Calculated properties

* CoGa (110) on a MgO (100) substrate: r2SCAN+rVV10 shortest nearest-neighbour distance across the interface 2.40 Å, interface dipole Δ 1.58 eV
* Fd-3m LaPt2(110) on Fm-3m CaF2(110): r2SCAN+rVV10 shortest nearest-neighbour distance across the interface 2.42 Å, interface dipole Δ 1.57 eV
* Pm-3m PdCu3(100) on F-43m BeTe(100): r2SCAN+rVV10 shortest nearest-neighbour distance across the interface 2.24 Å, interface dipole Δ -0.139 eV
* ZrN (100) on an AlGaN₂ (010) [wurtzite (10-10)] substrate: r2SCAN+rVV10 shortest nearest-neighbour distance across the interface 2.23 Å, interface dipole Δ -2.11 eV